First-principles data

BaCa$_2$Mg (space group P4mm)
functional: PET-OMat-S (machine-learned potential)
remark: without LO-TO splitting
maximum zone-center phonon frequency (no LO-TO splitting): 180 cm^-1

Ti$_3$Ru$_2$Cu (space group P4/mmm)
functional: PBEsol
remark: without LO-TO splitting
maximum zone-center phonon frequency (no LO-TO splitting): 316 cm^-1

FeNi2 (space group I4/mmm)
functional: PBEsol
remark: without LO-TO splitting
maximum zone-center phonon frequency (no LO-TO splitting): 297 cm^-1

Mn$_2$Fe$_5$ (space group P-1)
functional: MEAM (force field)
remark: without LO-TO splitting
maximum zone-center phonon frequency (no LO-TO splitting): 278 cm^-1

Hf$_2$Cu$_2$Ga (space group P4/mbm)
functional: PBEsol
remark: without LO-TO splitting
maximum zone-center phonon frequency (no LO-TO splitting): 250 cm^-1

Y$_3$Ni$_2$AuIn$_3$ (space group P-62m)
functional: PBEsol
remark: without LO-TO splitting
maximum zone-center phonon frequency (no LO-TO splitting): 190 cm^-1

Co$_4$NiAl$_3$ (space group R3m)
functional: PET-OMat-S (machine-learned potential)
remark: without LO-TO splitting
maximum zone-center phonon frequency (no LO-TO splitting): 366 cm^-1

BaMnWO$_6$ (space group P312)
functional: PBEsol
remark: without LO-TO splitting
maximum zone-center phonon frequency (no LO-TO splitting): 782 cm^-1